{"compound": "rhombohedral In₄BPSb₄", "space_group": "R3m", "method": "hybrid DFT (HSE06)", "computed energy band gap [eV]": 0.00}
{"compound": "hexagonal Sr-Rh-Zn compound SrRh₃Zn₂", "space_group": "P6/mmm", "method": "DFT-PBEsol", "remark": "without LO-TO splitting", "highest optical phonon frequency at Γ [cm^-1]": 282}
{"compound": "trigonal Ca-Ni-Ag-Zn compound CaNi₂AgZn₂", "space_group": "P3̄m1", "method": "hybrid DFT (HSE06)", "average DOS within approximately ±0.2 eV of the Fermi level [states/eV per atom]": 0.416}
{"compound": "orthorhombic Pb₂Sb₂O₄BrCl", "space_group": "Amm2", "method": "rSCAN", "conduction-band effective mass [m_0]": 0.33}
{"compound": "hexagonal tungsten titanium molybdenum telluride (W₂TiMoTe₈)", "space_group": "P6̄m2", "method": "rVV10", "E_form [eV/atom]": -0.16}
{"compound": "Al3P2As", "space_group": "I-4m2", "system": "at 1 GPa", "method": "DD-RSH-CAM", "computed energy band gap [eV]": 2.24}
{"compound": "tetragonal sodium aluminum sulfide (NaAlS₂)", "space_group": "I4̄2d", "method": "PET-OMAD-S (machine-learned potential)", "bulk modulus [GPa]": 34}
{"compound": "rhombohedral zirconium tin nitride (ZrSn₂N₄)", "space_group": "R3m", "method": "DFT (r2SCAN)", "harmonic mean of the directional hole effective masses [m_0]": 1.225}
{"compound": "monoclinic Mg₂BN₂Br", "space_group": "C2/c", "method": "SCAN+rVV10", "atomic volume [Å³/atom]": 15.2}
{"compound": "tetragonal Ba-Mg-Au-Sn compound BaMgAu₂Sn", "space_group": "I4̄m2", "method": "DFT (r2SCAN)", "E_form [eV/atom]": -0.67}
{"compound": "α-TiPt", "system": "[100], [010] shear strain component = +1.12%", "method": "PET-OMat-S (machine-learned potential)", "remark": "without LO-TO splitting", "highest optical phonon frequency at Γ [cm^-1]": 238}
{"compound": "triclinic Ta-W-Ti-Ru compound Ta₄W₄TiRu", "space_group": "P1̄", "method": "DFT (LDA)", "remark": "doubtful: it includes the strain energy of another functional's geometry", "excess enthalpy over a mechanical mixture of C2/m Ta₂W₂Ru and C2/m Ta₂W₂Ti [meV/atom]": -82.45}